Task: estimate the r2SCAN result for PbCO2Cl (C2/m, no. 12).
Answer: lowest Γ-point phonon frequency excluding acoustic modes (imaginary reported as negative) 34.04 1/cm, average high-frequency dielectric constant 4.229 and mean long-wavelength refractive index 2.057

Q: What does PBEsol give for wurtzite AlP (P63mc) (+1.6% biaxial strain in the (0001) plane)?
A: The lowest Γ-point phonon frequency excluding acoustic modes (imaginary reported as negative) is 101.0 1/cm, the average κL at 300 K is 73.03 W/m-K, the phonon thermal conductivity perpendicular to the c-axis at 300 K is 73.73 W/m-K, the c-axis component of the lattice thermal conductivity tensor at 300 K is 71.62 W/m-K and the isotropic average of the lattice thermal conductivity tensor at 300 K in the absence of isotopic disorder is 73.03 W/m-K.
Measurements on unstrained AlP (F-43m) find a thermal conductivity of 0.9 W/(cm K) (300 K). Measurements on unstrained AlP (cubic, F-43m) find a thermal conductivity of 92 W/(m K). Measurements on unstrained AlP (zincblende, F-43m) find a thermal conductivity of 0.9 W/(cm K).

Q: What does HSE12s give for ScAg2Ga2 (I4/mmm)?
A: The lowest Γ-point phonon frequency excluding acoustic modes (imaginary reported as negative) is 77.16 1/cm.

Task: estimate the MACE-MPA-0 (machine-learned potential) result for YMn2SiP (I4mm, no. 107).
Answer: lowest Γ-point phonon frequency excluding acoustic modes (imaginary reported as negative) 143.3 1/cm